First-principles data

With DFT (PBE), we obtain for the (010) surface of CaSb2 (P21/m) (8.6 Å film) a mean distance to the nearest neighbour of 3.009 Å, a distance between the film's outermost nuclei of 6.622 Å and a shortest distance between two atoms of 2.849 Å.